tetragonal SrGeSSe (P4/mmm) by DFT-PBEsol → bulk modulus 57 GPa
monoclinic GaInCr₂O₆ (Pm) by DFT-PBEsol → bulk modulus 177 GPa
SnSiO3 (R-3) by DFT (LDA) (remark: doubtful: it relaxed to a cell whose proportions differ from the given one's by over 8%) → bulk modulus 59 GPa
monoclinic RbAsS₂ (Cc) by DFT (LDA) → bulk modulus 17 GPa
orthorhombic Al₅Nb₃ (Cmmm) by GAM → bulk modulus 152 GPa
monoclinic GaAl₂InN₂Sb₂ (Pm) by DFT-PBEsol → bulk modulus 83 GPa
hexagonal ScFrTe₂ (P6₃/mmc) by DFT-HSE06 → bulk modulus 31 GPa
ScPdCu (Cmcm) by DFT-PBEsol → bulk modulus 128 GPa
cubic PbBaGe₂O₆ (Fm3̄m) by MACE-MPA-0 (machine-learned potential) → bulk modulus 159 GPa
NaAg2InCl6 (R3) by WC → bulk modulus 37 GPa
cubic Ti₂CuRu (Fm3̄m) by DFT-r2SCAN → bulk modulus 185 GPa
orthorhombic SnNi₂La₂ (Immm) by PET-OMat-S (machine-learned potential) → bulk modulus 70 GPa
Hf2Zn3Ga (Pmm2) by DFT-PBEsol → bulk modulus 127 GPa
orthorhombic Mn₃FeB₂ (Fmm2) by DFT-PBEsol → bulk modulus 347 GPa
cubic TaFeSrBaO₆ (F4̄3m) by DFT-PBEsol (remark: not the ground state) → bulk modulus 159 GPa
tetragonal SnPb₂SrO (P4/mmm) by DFT-PBEsol → bulk modulus 57 GPa
Mg2Hg2S3Se (P3m1) by PET-OMat-S (machine-learned potential) → bulk modulus 49 GPa
triclinic GaAl₃O₄ (P1) by DFT-PBEsol → bulk modulus 97 GPa
ScIn4N5 (I4/m) by PET-MAD-S 1.6 (machine-learned potential) → bulk modulus 178 GPa
orthorhombic Al₂Cu₃Ag (Cmmm) by SevenNet-0 (machine-learned potential) → bulk modulus 127 GPa
trigonal Nb₂HfS₆ (P3̄1m) by rVV10 → bulk modulus 45 GPa
trigonal Al₂Mn₂Ge (P3̄m1) by DFT-PBEsol → bulk modulus 128 GPa
orthorhombic Co₄CaSrGe₄ (Cmmm) by DFT-PBEsol → bulk modulus 99 GPa
tetragonal InCuHf₂ (P4/mmm) by HISS → bulk modulus 119 GPa
orthorhombic Al₃Au₅AgZr₃ (Imm2) by PET-OMat-S (machine-learned potential) → bulk modulus 127 GPa
orthorhombic TaVP₂ (Pmc2₁) by PET-MAD-S 1.6 (machine-learned potential) → bulk modulus 153 GPa
NbRuAl (Cmcm) by DFT-PBEsol → bulk modulus 205 GPa
monoclinic Al₅Ti (C2/m) by DFT-PBEsol → bulk modulus 96 GPa
orthorhombic Cd₃MnO₄ (Pmmm) by MACE-MPA-0 (machine-learned potential) (remark: not the ground state) → bulk modulus 135 GPa
monoclinic Al₂Ag₂Se₃Te (C2) by DFT-PBEsol → bulk modulus 58 GPa
orthorhombic InAgPdAu (Pmmm) by MACE-MPA-0 (machine-learned potential) → bulk modulus 107 GPa
cubic Ir₇Ti (Fm3̄m) by GFN1-xTB (tight binding) → bulk modulus 192 GPa